Relaxed structures from a DFT study of SiH2Cl2 adsorbed on Si-terminated Mo3Si(110) precovered with 7.4 Br per nm²

They can include metastable forms and reference structures, such as a clean host or a free molecule. Learned potentials proposed many of the starting structures, and made any amorphous part.

A slab (Br10Cl2H2Mo48Si25), relaxed in rev-vdW-DF2 with the first 32 atoms held:
87
Lattice="11.9807 0 0 -3.9936 11.2955 0 0 0 27.5" pbc="T T F"
Si 5.99 0 6
Si 9.984 1.412 6
Si 1.997 2.824 6
Si 5.99 4.236 6
Si -1.997 5.648 6
Si 1.997 7.06 6
Si 5.99 8.472 6
Si -1.997 9.884 6
Mo 0.499 0.706 6.865
Mo 3.494 0.706 6.865
Mo -0.499 3.53 6.865
Mo 8.486 3.53 6.865
Mo 4.493 6.354 6.865
Mo 7.488 6.354 6.865
Mo 0.499 9.178 6.865
Mo 3.494 9.178 6.865
Mo 7.987 0.706 7.729
Mo 5.99 2.118 7.729
Mo 3.994 3.53 7.729
Mo 1.997 4.942 7.729
Mo 0 6.354 7.729
Mo -1.997 7.766 7.729
Mo 7.987 9.178 7.729
Mo 5.99 10.589 7.729
Mo 1.498 2.118 8.594
Mo 10.483 2.118 8.594
Mo 6.489 4.942 8.594
Mo 9.485 4.942 8.594
Mo 2.496 7.766 8.594
Mo 5.491 7.766 8.594
Mo -1.498 10.589 8.594
Mo 1.498 10.589 8.594
Si 4.01 1.42 9.437
Si 7.984 2.816 9.421
Si -0.013 4.25 9.421
Si 3.985 5.639 9.44
Si 7.989 7.051 9.44
Si -0.01 8.475 9.431
Si 4.002 9.885 9.43
Si -3.979 11.288 9.435
Mo 9.436 0.612 10.326
Mo 6.547 0.77 10.318
Mo 5.451 3.474 10.333
Mo 2.545 3.592 10.324
Mo 1.427 6.285 10.313
Mo 6.57 9.252 10.337
Mo -1.452 6.476 10.367
Mo -2.555 9.061 10.369
Mo 2.01 0.74 11.102
Mo 0.016 2.13 11.135
Mo 9.982 3.515 11.062
Mo 3.995 7.763 11.073
Mo 1.994 9.172 11.149
Mo -0.003 10.586 11.112
Mo 7.975 4.931 11.151
Mo 5.984 6.334 11.154
Mo 7.585 2.277 12.047
Mo 0.419 4.761 12.028
Mo 4.396 2.014 12.068
Mo 3.595 5.027 12.065
Mo 4.361 10.433 12.092
Mo 7.594 10.804 12.08
Mo 8.32 7.505 12.237
Mo -0.327 8.019 12.236
Si 6.045 0.031 12.708
Si 9.981 1.394 12.688
Si 9.982 5.596 12.665
Si 2.005 7.031 12.67
Si 5.972 8.452 12.661
Si -1.983 9.929 12.667
Si 2.057 2.876 12.854
Si 5.941 4.167 12.867
Br -0.771 4.824 14.507
Br -3.239 10.655 14.531
Br 4.843 0.869 14.583
Br 8.682 2.077 14.581
Br 3.053 6.205 14.587
Br 5.062 9.473 14.594
Br 8.265 7.304 14.743
Br -0.248 8.239 14.762
Br 1.839 2.648 15.142
Br 6.126 4.477 15.131
H 2.343 9.572 15.655
Si 2.198 9.724 17.118
H 0.83 10.101 17.545
Cl 3.505 11.196 17.728
Cl 2.704 7.936 18

A slab (Br10Cl2H2Mo48Si25), relaxed in rev-vdW-DF2 with the first 32 atoms held:
87
Lattice="11.9807 0 0 -3.9936 11.2955 0 0 0 27.5" pbc="T T F"
Si 5.99 0 6
Si 9.984 1.412 6
Si 1.997 2.824 6
Si 5.99 4.236 6
Si -1.997 5.648 6
Si 1.997 7.06 6
Si 5.99 8.472 6
Si -1.997 9.884 6
Mo 0.499 0.706 6.865
Mo 3.494 0.706 6.865
Mo -0.499 3.53 6.865
Mo 8.486 3.53 6.865
Mo 4.493 6.354 6.865
Mo 7.488 6.354 6.865
Mo 0.499 9.178 6.865
Mo 3.494 9.178 6.865
Mo 7.987 0.706 7.729
Mo 5.99 2.118 7.729
Mo 3.994 3.53 7.729
Mo 1.997 4.942 7.729
Mo 0 6.354 7.729
Mo -1.997 7.766 7.729
Mo 7.987 9.178 7.729
Mo 5.99 10.589 7.729
Mo 1.498 2.118 8.594
Mo 10.483 2.118 8.594
Mo 6.489 4.942 8.594
Mo 9.485 4.942 8.594
Mo 2.496 7.766 8.594
Mo 5.491 7.766 8.594
Mo -1.498 10.589 8.594
Mo 1.498 10.589 8.594
Si 4.016 1.423 9.417
Si -0.026 4.249 9.434
Si -0.018 8.439 9.429
Si 3.993 9.882 9.422
Si 7.978 11.283 9.447
Si 7.999 2.838 9.462
Si 3.99 5.641 9.453
Si 7.986 7.032 9.45
Mo 9.414 0.616 10.292
Mo 6.564 0.761 10.302
Mo 5.453 3.46 10.329
Mo 2.541 3.595 10.316
Mo 1.438 6.298 10.313
Mo -2.543 9.089 10.307
Mo 6.529 9.233 10.333
Mo -1.46 6.415 10.421
Mo 2.002 0.728 11.082
Mo 0.038 2.135 11.133
Mo 4.025 7.781 11.113
Mo 2.036 9.182 11.118
Mo -0.013 10.597 11.059
Mo 9.986 3.497 11.158
Mo 7.929 4.924 11.179
Mo 5.983 6.345 11.176
Mo 4.352 1.978 12.037
Mo 0.431 4.789 12.05
Mo 3.559 5.043 12.072
Mo 8.361 7.644 12.072
Mo 7.577 10.685 12.069
Mo -0.241 8.119 12.235
Mo 4.397 10.486 12.244
Mo 7.581 2.118 12.285
Si 10.06 1.276 12.598
Si 2.035 7.062 12.676
Si -1.988 9.919 12.653
Si 1.95 11.262 12.657
Si 2.037 2.863 12.838
Si 5.775 4.125 12.871
Si -1.659 6.128 12.918
Si 5.985 8.487 12.854
Br 8.832 4.06 13.53
H 4.783 10.327 13.978
H 7.262 1.943 14.083
Si 8.192 0.574 14.361
Br 4.572 0.802 14.451
Br -0.267 4.954 14.602
Br 3.049 6.167 14.574
Br 8.736 7.082 14.616
Br -3.213 10.589 14.553
Br 0.012 8.462 14.754
Br 1.871 2.577 15.135
Br 5.995 4.355 15.174
Br 5.763 8.286 15.165
Cl 9.915 1.397 15.341
Cl 3.243 11.206 16.074

A slab (Br10Cl2H2Mo48Si25), relaxed in rev-vdW-DF2 with the first 32 atoms held:
87
Lattice="11.9807 0 0 -3.9936 11.2955 0 0 0 27.5" pbc="T T F"
Si 5.99 0 6
Si 9.984 1.412 6
Si 1.997 2.824 6
Si 5.99 4.236 6
Si -1.997 5.648 6
Si 1.997 7.06 6
Si 5.99 8.472 6
Si -1.997 9.884 6
Mo 0.499 0.706 6.865
Mo 3.494 0.706 6.865
Mo -0.499 3.53 6.865
Mo 8.486 3.53 6.865
Mo 4.493 6.354 6.865
Mo 7.488 6.354 6.865
Mo 0.499 9.178 6.865
Mo 3.494 9.178 6.865
Mo 7.987 0.706 7.729
Mo 5.99 2.118 7.729
Mo 3.994 3.53 7.729
Mo 1.997 4.942 7.729
Mo 0 6.354 7.729
Mo -1.997 7.766 7.729
Mo 7.987 9.178 7.729
Mo 5.99 10.589 7.729
Mo 1.498 2.118 8.594
Mo 10.483 2.118 8.594
Mo 6.489 4.942 8.594
Mo 9.485 4.942 8.594
Mo 2.496 7.766 8.594
Mo 5.491 7.766 8.594
Mo -1.498 10.589 8.594
Mo 1.498 10.589 8.594
Si 4 1.427 9.438
Si 7.992 2.817 9.424
Si -0.005 4.241 9.424
Si 3.988 5.633 9.438
Si 7.976 7.062 9.442
Si -0.016 8.476 9.425
Si 4.01 9.879 9.425
Si -3.982 11.294 9.443
Mo 9.446 0.602 10.331
Mo 6.553 0.784 10.31
Mo 5.448 3.481 10.332
Mo 2.54 3.579 10.332
Mo 1.434 6.276 10.308
Mo -1.459 6.457 10.33
Mo -2.592 9.09 10.369
Mo 6.586 9.266 10.369
Mo 9.983 3.529 11.068
Mo 3.984 7.754 11.067
Mo 1.997 9.177 11.124
Mo 0.01 10.601 11.066
Mo 2.001 0.719 11.158
Mo 0.01 2.122 11.155
Mo 7.976 4.937 11.155
Mo 5.986 6.341 11.157
Mo 7.574 2.284 12.037
Mo 0.414 4.776 12.036
Mo 4.396 2.02 12.071
Mo 3.59 5.04 12.071
Mo -0.33 7.93 12.078
Mo 4.323 10.424 12.078
Mo 8.306 7.531 12.25
Mo 7.671 10.824 12.251
Si 6.015 0.036 12.688
Si 9.974 1.425 12.664
Si -1.989 5.633 12.663
Si 1.97 7.023 12.686
Si 5.943 8.452 12.672
Si -1.946 9.903 12.675
Si 2.045 2.883 12.866
Si 5.941 4.179 12.865
Br -0.776 8.991 14.539
Br 4.779 9.361 14.537
Br 4.904 0.95 14.585
Br 8.737 2.055 14.573
Br -0.76 4.989 14.567
Br 3.075 6.118 14.592
Br 8.187 7.412 14.759
Br 7.795 10.944 14.759
Br 1.812 2.578 15.131
Br 6.173 4.49 15.13
Cl 2.269 9.977 17.118
Cl 0.657 7.053 17.479
H 3.529 7.413 17.56
Si 2.32 8.13 18.028
H 2.288 8.333 19.495

A slab (Br10Cl2H2Mo48Si25), relaxed in rev-vdW-DF2 with the first 32 atoms held:
87
Lattice="11.9807 0 0 -3.9936 11.2955 0 0 0 27.5" pbc="T T F"
Si 5.99 0 6
Si 9.984 1.412 6
Si 1.997 2.824 6
Si 5.99 4.236 6
Si -1.997 5.648 6
Si 1.997 7.06 6
Si 5.99 8.472 6
Si -1.997 9.884 6
Mo 0.499 0.706 6.865
Mo 3.494 0.706 6.865
Mo -0.499 3.53 6.865
Mo 8.486 3.53 6.865
Mo 4.493 6.354 6.865
Mo 7.488 6.354 6.865
Mo 0.499 9.178 6.865
Mo 3.494 9.178 6.865
Mo 7.987 0.706 7.729
Mo 5.99 2.118 7.729
Mo 3.994 3.53 7.729
Mo 1.997 4.942 7.729
Mo 0 6.354 7.729
Mo -1.997 7.766 7.729
Mo 7.987 9.178 7.729
Mo 5.99 10.589 7.729
Mo 1.498 2.118 8.594
Mo 10.483 2.118 8.594
Mo 6.489 4.942 8.594
Mo 9.485 4.942 8.594
Mo 2.496 7.766 8.594
Mo 5.491 7.766 8.594
Mo -1.498 10.589 8.594
Mo 1.498 10.589 8.594
Si 4.024 1.42 9.434
Si 7.98 2.815 9.428
Si -0.02 4.251 9.401
Si 3.995 5.639 9.449
Si 7.977 7.055 9.429
Si 0.003 8.466 9.445
Si 7.981 11.275 9.441
Si 3.972 9.872 9.46
Mo 9.42 0.616 10.281
Mo 6.578 0.749 10.345
Mo 5.461 3.47 10.326
Mo 2.548 3.595 10.316
Mo 1.435 6.289 10.282
Mo -2.564 9.083 10.337
Mo -1.456 6.453 10.378
Mo 6.497 9.25 10.357
Mo 2.009 0.729 11.083
Mo 0.045 2.13 11.09
Mo 9.96 3.527 11.077
Mo 7.965 4.927 11.143
Mo 4.034 7.759 11.116
Mo -0.001 10.572 11.101
Mo 5.991 6.345 11.174
Mo 2.021 9.15 11.285
Mo 0.393 4.75 11.997
Mo 4.323 2.051 12.053
Mo 3.594 5.018 12.076
Mo 8.31 7.557 12.108
Mo 7.551 10.716 12.07
Mo 7.633 2.211 12.232
Mo -0.357 7.967 12.187
Mo 4.518 10.558 12.368
Si 10.107 1.442 12.563
Si -1.968 9.917 12.649
Si 5.888 0.212 12.701
Si 9.936 5.612 12.716
Si 1.918 6.864 12.669
Si 1.989 2.864 12.838
Si 5.948 4.183 12.859
Si 5.964 8.471 12.896
Br 2.609 9.511 13.948
H 7.581 2.371 14.063
H 5.067 10.674 14.064
Si 8.377 0.947 14.385
Br 4.54 1.034 14.544
Br -0.672 4.773 14.461
Br -3.23 10.503 14.538
Br 2.952 6.028 14.614
Br 8.579 6.935 14.585
Br -0.249 8.215 14.736
Br 1.71 2.585 15.122
Br 6.124 4.434 15.145
Br 5.662 8.282 15.201
Cl 10.169 1.639 15.29
Cl 7.392 0.48 16.148
